## trigonal CsKPbF6 [#149]
DFT (r2SCAN) results
⟨ε_∞⟩: 1.929
orientationally averaged refractive index in the long-wavelength limit: 1.389
optical anisotropy Δn (n_e − n_o): -0.021

## tetragonal CaTaNO2 [#140]
r2SCAN+D3(BJ) results
⟨ε_∞⟩: 6.998
orientationally averaged refractive index in the long-wavelength limit: 2.645